Computed values

r2SCAN+rVV10 predicts that the reaction O-H* + MoO2Cl2 → O-MoO2Cl* + HCl at a full inhibitor layer of bis(dimethylamino)dimethylsilane (bound by SiMe2(NMe2)2 + H* → SiC4H12N* + C2H7N; 1.7 per nm²), less one molecule per cell, on OH-terminated amorphous HfO₂ (6.7 OH nm⁻²) (surface cell area 1.19 nm²) (remark: not checked against measurements; a lower path may exist; from a constrained structure, not a true saddle; includes a rearrangement of the surface; one patch of a glass that a learned potential made; the top may be a constrained point on the way into the layer) has a transition-state energy relative to the separated reactants of -0.74 eV and a TS energy on the inhibited surface relative to that on the uninhibited surface, each at its best site of 0.37 eV.